Calculated properties

formula & symmetry & functional & remark & energy of mixing from Li3Ag2F5 and Li3Au2F5 in the Immm structure [meV/atom] \\
\hline
orthorhombic Ag1 Au1 F5 Li3 & Imm2 & DFT (r2SCAN) & doubtful: it includes the strain energy of another functional's geometry & 30.38 \\